1. Mo-Cu-Pt compound Mo4CuPt3 [Amm2, orthorhombic]: HSE06 ΔE_f -0.19 eV/atom
2. copper aluminum gallium oxide Cu2AlGa3O8 [R-3m, rhombohedral]: PBEsol ΔE_f -1.69 eV/atom
3. AlGa5As4Sb2 [P3m1, trigonal]: r2SCAN ΔE_f -0.36 eV/atom
4. In3BiS2Te4 [R3m, rhombohedral]: r2SCAN+D3(BJ) ΔE_f -0.41 eV/atom
5. ScLuCS [R3m, rhombohedral]: r2SCAN+SOC ΔE_f -1.60 eV/atom
6. Zr-Pd-Au-Al compound Zr3PdAu5Al3 [Imm2, orthorhombic]: N12 ΔE_f -0.56 eV/atom
7. Sc-Ni-Ag compound ScNi4Ag [F-43m, cubic]: PBEsol (remark: doubtful) ΔE_f -0.33 eV/atom
8. Ca-Zn-Al-Cd compound Ca3ZnAl3Cd2 [P-62m, hexagonal]: optB88-vdW (remark: doubtful: it includes the strain energy of another functional's geometry) ΔE_f -0.34 eV/atom
9. NaSbSe2 [R-3m, rhombohedral]: r2SCAN ΔE_f -0.73 eV/atom
10. YIrP2 [I-4m2]: r2SCAN ΔE_f -1.13 eV/atom
11. Y-Cu-In compound YCuIn [C2/m, monoclinic]: LDA (remark: doubtful: it includes the strain energy of another functional's geometry) ΔE_f -0.42 eV/atom
12. ZnMg3S3Te [R3m, rhombohedral]: r2SCAN+rVV10 ΔE_f -1.31 eV/atom
13. Sr-Ba-La-Zn compound Sr8BaLaZn2 [I4/mmm, tetragonal]: MACE-MPA-0 (machine-learned potential) ΔE_f -0.01 eV/atom
14. Cr-Rh compound CrRh4 [I4/mmm, tetragonal]: MACE-MPA-0 (machine-learned potential) ΔE_f -0.02 eV/atom
15. hafnium lutetium boride HfLuB4 [Pmmm, orthorhombic]: LDA ΔE_f -0.94 eV/atom
16. LaNiAl [P-62m]: WC (remark: doubtful: it includes the strain energy of another functional's geometry) ΔE_f -0.50 eV/atom